First-principles data

According to r²SCAN, GaCu2La2 (Immm) has a V/N of 22.0 Å³ per atom.

According to r²SCAN, Gd2ICl5 (Amm2) (remark: the magnetic order is undecided) has a maximum local moment m_max of 6.98 Bohr magnetons, a saturation magnetization of 0.71 T and a FM stabilisation energy against the most favourable competing order of 0.0 meV per magnetic atom.